Computed values

| compound | space group | system | method | remark | energy relative to the ferromagnetic start [meV per Cr atom] |
|---|---|---|---|---|---|
| Hf2NbCr2C5 | R3m | spins alternating (10-10) planes | GGA-PBEsol | doubtful: it includes the strain energy of another functional's geometry | 48.52 |
| ZnCr2O4 | Fd-3m | no spin | r²SCAN | doubtful: it includes the strain energy of another functional's geometry | 2183 |
| CaCr4S8 | R-3m | no spin | GGA-PBE | doubtful: it includes the strain energy of another functional's geometry | 650.5 |
| CrSi (chromium monosilicide) | P6<sub>3</sub>/mmc, No. 194 | AFM, alternating (0001) planes | GGA-PBEsol | doubtful: it includes the strain energy of another functional's geometry | 1.89 |
| NiAs-type chromium(II) telluride | - | AFM, alternating (0001) planes | GGA-PBE | doubtful: it includes the strain energy of another functional's geometry | 82.09 |
| CrO<sub>2</sub> (chromium(IV) oxide) | Pnma, No. 62 | non-spin-polarized | r²SCAN | doubtful: it includes the strain energy of another functional's geometry | 1049 |
| CrSBr (chromium thiobromide) | Pmmn, No. 59 | AFM, alternating (110) planes | r²SCAN | doubtful: it includes the strain energy of another functional's geometry | 76.03 |
| LaCrO3 | Pnma | spins alternating (110) planes | PBEsol+U | doubtful: it includes the strain energy of another functional's geometry | -43.07 |
| Cd1 Cr4 Mg1 Se8 | F-43m, No. 216 | non-spin-polarized | GGA-PBE | doubtful: it includes the strain energy of another functional's geometry | 1417 |
| Cr3 K1 O8 | C2/m, No. 12 | AFM, alternating (010) planes | LDA+U | doubtful: it includes the strain energy of another functional's geometry | 11.33 |
| CrF<sub>3</sub> (chromic fluoride) | R-3c, No. 167 | non-spin-polarized | rSCAN | doubtful: it includes the strain energy of another functional's geometry | 2600 |
| CuAl2-type chromium diantimonide | - | non-spin-polarized | MS2 | doubtful: it includes the strain energy of another functional's geometry | 300.2 |